Computed values

Compound  Symmetry  Theory  ρ × λ [10⁻¹⁶ Ω m²]  ρ × λ (best axis) [10⁻¹⁶ Ω m²]  Product of bulk resistivity and mean free path along the least favourable axis [10⁻¹⁶ Ω m²]  Current spin polarisation (positive for majority spin) [%]
Y2Rh3Sn5  Cmc21  r2SCAN+rVV10  23.0  10.7  94.9  0.00
Ta4CN  #12  r2SCAN  11.4  10.2  12.2  0.00
Co3C  #62  r2SCAN  12.5  11.7  14.1  54
Cu5S4  #121  r2SCAN  13.8  13.2  15.2  0.00
ScPtIn  #189  r2SCAN+rVV10  15.3  9.5  21.8  0.00
SrNi2Ge  #194  r2SCAN  11.3  7.8  96.4  0.00
Mn2Ir  #63  r2SCAN  16.0  8.9  65.1  0.00
Ti2Rh5Al  Pbam  r2SCAN  17.9  13.6  36.7  0.00